When stibioclaudetite (SbAsO3) (P21/c, #14) is calculated with r²SCAN+D4, the fraction of antimony s states at the valence band edge is 8 %.